The reaction Cl* + H* → HCl(g) (recombinative desorption; both atoms leave one Ge atom) with both atoms from the first of two neighbouring top atoms that aren't dimerised (GeH-Cl and GeH-H) on H-terminated Ge(001)-(2×1) except at the reaction site (2.56 nm² surface cell) was studied in ωB97M-V//r²SCAN+rVV10 with a CCSD(T) cluster correction (remark: r2SCAN+rVV10 missed its lab check on barriers), where its barrier height equals 2.18 eV and its reverse reaction barrier relative to the adsorbed product state equals 0.70 eV.
$\mathrm{Pt_{i}}$ in beta-trisilicon tetranitride (charge -1, spin 1/2, about C3h symmetry, nucleus: Pt with 9 N at 2.55 to 2.93 Å and 3 Si at 2.58 Å, part of the defect and with the most spin) was studied in HSE06 (remark: transition-metal guests' couplings missed their lab check; this charge is never the stable one; the orbital term is left out, and may be large), where its axial hyperfine parameter b for platinum-195 (defined by A∥ = a + 2b) equals 17.7 MHz.
$\mathrm{Ta_{Al}}$ in zinc-blende aluminium phosphide (charge state 0, 2 unpaired spins, defect concentration 1e20 cm⁻³) was studied in HSE06 (partly with r²SCAN force constants) + T-matrix and Boltzmann transport (remark: the same calculation in r2SCAN missed its lab check; leaves out scattering by the defect's spin or reorientation), where its phonon thermal conductivity at 300 K with mean free paths limited to 20 nm by boundary scattering equals 10.8 W/mK, its phonon thermal conductivity at 300 K with mean free paths limited to 100 nm by boundary scattering equals 20.2 W/mK and its phonon thermal conductivity at 300 K with mean free paths limited to 1000 nm by boundary scattering equals 29.0 W/mK.
Within PBEsol, wurtzite ZnO with 16.7% Mg on the cation sublattice ((0001) growth plane, +1% biaxial strain, disorder represented by a single quasi-random Zn$_{40}$Mg$_{8}$O$_{48}$ supercell) (remark: not checked against measurements) is found to have an a lattice parameter of 3.269 Å and a c of 5.143 Å.